Calculated properties

According to PBEsol, CuIn<sub>2</sub>Sn<sub>2</sub> (C2/c) (+0.5% biaxial strain in the (100) plane) has a longest Sn–neighbour distance in the first coordination sphere of 2.731 Å and a strain along the (100) plane normal of -0.351 %.
At the PBEsol level, Mn<sub>5</sub>FeSn<sub>2</sub> (Amm2) (-2% uniaxial strain along [010]) shows a longest Sn–neighbour distance in the first coordination sphere of 2.710 Å and a mean transverse strain ε<sub>trans</sub> of 0.573 %.
At the PBE level, ordered Sn<sub>0.5</sub>Ge<sub>0.5</sub>Si<sub>2</sub>N<sub>4</sub> (Pm) (-2.4% uniaxial strain along [100]) shows a longest Sn–neighbour distance in the first coordination sphere of 2.038 Å and a mean transverse strain ε<sub>trans</sub> of 0.576 %.
At the PBE+D3(BJ) level, SnGeGaSb<sub>3</sub>Te<sub>8</sub> (Pm) (+2.4% uniaxial strain along [010]) shows a longest Sn–neighbour distance in the first coordination sphere of 3.056 Å and a mean transverse strain ε<sub>trans</sub> of -0.866 %.